Simulation summary

Task: estimate the ωB97M-V/SMD//B3LYP-D4 with no outer waters result for the aqueous conversion of [La(NH2OH)(H2O)7]³⁺ (dodecahedral, singlet, ligand bound by 1 O on N, protonated at amine N) to [La(NH2OH)(H2O)8]³⁺ (capped square antiprismatic, singlet, ligand bound by 1 O on NH, protonated at coordinated O on N) (balanced by liquid water; ligand, in any protonation state: hydroxylamine) (remark: not checked against measurements).
Answer: standard Gibbs energy change at 25 °C -1.5 kJ/mol